DFT results

Compound & Space group & System & Theory & Remark & Mean electron mass [electron masses] & measured \\
\hline
SrCaPb2O6 & I-42m & on the lattice of SrCaSn2O6 & LDA & - & 0.24 & - \\
AlB$_{5}$N$_{6}$ & Amm2 & - & PBE+D3(BJ) & - & 0.65 & - \\
ordered Hf$_{0.75}$Zr$_{0.25}$O$_{2}$ & P1 & +0.75% biaxial strain in the (001) plane & PBE & - & 2.13 & - \\
In$_{2}$GaAlAs$_{4}$ (indium gallium aluminum arsenide) & Pmm2 & -0.8% biaxial strain in the (100) plane & PBEsol & doubtful: the gap is so narrow that the bands may be inverted & 0.03 & - \\
ordered Zr$_{0.75}$Ti$_{0.25}$O$_{2}$ & Amm2 & at 4 GPa & r2SCAN & doubtful & 2.51 & - \\
ordered Ga$_{0.5}$Al$_{0.5}$Sb & Cm & +1.6% uniaxial strain along [001], other dimensions held & r2SCAN+rVV10 & - & 0.11 & - \\
WSO6 & P4mm & - & revTPSS & doubtful & 0.53 & - \\
ordered GeSe$_{0.75}$Te$_{0.25}$ & Pm & -1.2% biaxial strain in the (001) plane & rev-vdW-DF2 & doubtful: the gap is so narrow that the bands may be inverted & 0.25 & - \\
W$_{2}$MoO$_{9}$ (tungsten molybdenum oxide) & P-3m1 & +1.6% uniaxial strain along [0001] & PBE & doubtful: the gap is so narrow that the bands may be inverted & 0.21 & - \\
InGaAl4N6 & Cm & - & PBEsol & - & 0.25 & - \\
CuLaSTe & P2$_{1}$/c & -0.75% biaxial strain in the (010) plane & PBEsol & - & 0.25 & - \\
kochkarite (Bi$_{4}$PbTe$_{7}$) & P-3m1 & +2.4% uniaxial strain along [11-20] & GLLB-SC & - & 0.14 & Bi4PbTe7 (P-3m1): electron mass 0.29 m_e (298 K, effective carrier mass, strongly degenerate n-type, plasma-edge reflectivity) \\